First-principles data

1. rock-salt BaS (Fm-3m): r²SCAN+rVV10 bulk over shear modulus 1.76, longitudinal sound speed 4.37 km/s, transverse sound speed 2.48 km/s, mean sound speed 2.76 km/s, Debye temperature 257 K, minimum lattice thermal conductivity 0.51 W/(m K)
2. Mn2Ca2N3 (C2/m): DFT (r2SCAN) (remark: metallic, and in good metals electrons carry most of the heat) bulk over shear modulus 1.70, longitudinal sound speed 6.84 km/s, transverse sound speed 3.93 km/s, mean sound speed 4.36 km/s, Debye temperature 548 K, minimum lattice thermal conductivity 1.5 W/(m K)
3. TiRh5As (P4/mmm): DFT (r2SCAN) (remark: metallic, and in good metals electrons carry most of the heat) bulk over shear modulus 2.10, longitudinal sound speed 6.00 km/s, transverse sound speed 3.24 km/s, mean sound speed 3.62 km/s, Debye temperature 440 K, minimum lattice thermal conductivity 1.2 W/(m K)
4. Ce2H2BrCl3 (P3m1): r²SCAN+rVV10 bulk over shear modulus 1.56, longitudinal sound speed 3.42 km/s, transverse sound speed 2.01 km/s, mean sound speed 2.23 km/s, Debye temperature 235 K, minimum lattice thermal conductivity 0.52 W/(m K)
5. Ni4Sr2GeP3 (P-4m2): DFT (r2SCAN) (remark: metallic, and in good metals electrons carry most of the heat) bulk over shear modulus 1.79, longitudinal sound speed 5.59 km/s, transverse sound speed 3.17 km/s, mean sound speed 3.52 km/s, Debye temperature 418 K, minimum lattice thermal conductivity 1.1 W/(m K)
6. Ir4Y3P4 (Immm): DFT (r2SCAN) (remark: metallic, and in good metals electrons carry most of the heat) bulk over shear modulus 2.02, longitudinal sound speed 5.35 km/s, transverse sound speed 2.92 km/s, mean sound speed 3.26 km/s, Debye temperature 376 K, minimum lattice thermal conductivity 0.93 W/(m K)
7. Rh2Sc7S2 (Imm2): DFT (r2SCAN) (remark: metallic, and in good metals electrons carry most of the heat) bulk over shear modulus 2.10, longitudinal sound speed 5.76 km/s, transverse sound speed 3.11 km/s, mean sound speed 3.47 km/s, Debye temperature 385 K, minimum lattice thermal conductivity 0.93 W/(m K)
8. antiperovskite Co3SnC (Pm-3m): DFT (r2SCAN) (remark: metallic, and in good metals electrons carry most of the heat) bulk over shear modulus 2.12, longitudinal sound speed 6.29 km/s, transverse sound speed 3.39 km/s, mean sound speed 3.78 km/s, Debye temperature 503 K, minimum lattice thermal conductivity 1.5 W/(m K)
9. SiP4H8 (P21/c): r²SCAN+rVV10 bulk over shear modulus 1.78, longitudinal sound speed 3.02 km/s, transverse sound speed 1.71 km/s, mean sound speed 1.90 km/s, Debye temperature 232 K, minimum lattice thermal conductivity 0.60 W/(m K)
10. Ba2TeSe (P4/mmm): r²SCAN+rVV10 bulk over shear modulus 1.72, longitudinal sound speed 3.56 km/s, transverse sound speed 2.03 km/s, mean sound speed 2.26 km/s, Debye temperature 197 K, minimum lattice thermal conductivity 0.36 W/(m K)
11. ScCuBaTe3 (Cmcm): r²SCAN+rVV10 bulk over shear modulus 1.76, longitudinal sound speed 3.64 km/s, transverse sound speed 2.07 km/s, mean sound speed 2.30 km/s, Debye temperature 223 K, minimum lattice thermal conductivity 0.46 W/(m K)
12. Ca2Hf7O16 (R-3): DFT (r2SCAN) bulk over shear modulus 1.97, longitudinal sound speed 6.15 km/s, transverse sound speed 3.38 km/s, mean sound speed 3.77 km/s, Debye temperature 488 K, minimum lattice thermal conductivity 1.4 W/(m K)
13. InSe3 (P1): r²SCAN+rVV10 bulk over shear modulus 2.14, longitudinal sound speed 2.54 km/s, transverse sound speed 1.36 km/s, mean sound speed 1.52 km/s, Debye temperature 148 K, minimum lattice thermal conductivity 0.31 W/(m K)
14. La5Mg4Cu (P4/mmm): DFT (r2SCAN) (remark: metallic, and in good metals electrons carry most of the heat) bulk over shear modulus 2.04, longitudinal sound speed 3.61 km/s, transverse sound speed 1.97 km/s, mean sound speed 2.19 km/s, Debye temperature 210 K, minimum lattice thermal conductivity 0.44 W/(m K)
15. C18H28N4O8 (P-1): r²SCAN+rVV10 bulk over shear modulus 1.67, longitudinal sound speed 3.81 km/s, transverse sound speed 2.20 km/s, mean sound speed 2.44 km/s, Debye temperature 353 K, minimum lattice thermal conductivity 1.1 W/(m K)
16. FeCsBP3O11 (Pnma): r²SCAN+U bulk over shear modulus 1.93, longitudinal sound speed 6.79 km/s, transverse sound speed 3.76 km/s, mean sound speed 4.19 km/s, Debye temperature 520 K, minimum lattice thermal conductivity 1.4 W/(m K)
17. Hf4ZrC4 (I4/m): DFT (r2SCAN) (remark: metallic, and in good metals electrons carry most of the heat) bulk over shear modulus 1.32, longitudinal sound speed 6.01 km/s, transverse sound speed 3.69 km/s, mean sound speed 4.07 km/s, Debye temperature 503 K, minimum lattice thermal conductivity 1.3 W/(m K)
18. alpha-ZnP2: DFT (r2SCAN) bulk over shear modulus 1.63, longitudinal sound speed 6.26 km/s, transverse sound speed 3.64 km/s, mean sound speed 4.04 km/s, Debye temperature 446 K, minimum lattice thermal conductivity 1.0 W/(m K); vs measured: Debye temperature = 465 K (α)
19. C14H10N4O6Zn (P-1): r²SCAN+rVV10 bulk over shear modulus 2.06, longitudinal sound speed 3.72 km/s, transverse sound speed 2.02 km/s, mean sound speed 2.26 km/s, Debye temperature 310 K, minimum lattice thermal conductivity 0.92 W/(m K)
20. InGaIrO6 (P-31c): DFT (r2SCAN) bulk over shear modulus 2.31, longitudinal sound speed 6.00 km/s, transverse sound speed 3.14 km/s, mean sound speed 3.52 km/s, Debye temperature 466 K, minimum lattice thermal conductivity 1.4 W/(m K)
21. In4MnCuSe8 (R3m): r²SCAN+rVV10 (remark: metallic, and in good metals electrons carry most of the heat) bulk over shear modulus 3.50, longitudinal sound speed 3.93 km/s, transverse sound speed 1.79 km/s, mean sound speed 2.02 km/s, Debye temperature 207 K, minimum lattice thermal conductivity 0.50 W/(m K)
22. Al16Ru7Sc6 (Fm-3m): DFT (r2SCAN) (remark: metallic, and in good metals electrons carry most of the heat) bulk over shear modulus 1.83, longitudinal sound speed 6.95 km/s, transverse sound speed 3.90 km/s, mean sound speed 4.35 km/s, Debye temperature 512 K, minimum lattice thermal conductivity 1.3 W/(m K)
23. Au5Sc4Ca (P4/mmm): DFT (r2SCAN) (remark: metallic, and in good metals electrons carry most of the heat) bulk over shear modulus 2.62, longitudinal sound speed 3.88 km/s, transverse sound speed 1.95 km/s, mean sound speed 2.19 km/s, Debye temperature 240 K, minimum lattice thermal conductivity 0.59 W/(m K)
24. MoNb4Sb4 (I4/m): DFT (r2SCAN) (remark: metallic, and in good metals electrons carry most of the heat) bulk over shear modulus 1.59, longitudinal sound speed 4.54 km/s, transverse sound speed 2.65 km/s, mean sound speed 2.94 km/s, Debye temperature 316 K, minimum lattice thermal conductivity 0.71 W/(m K)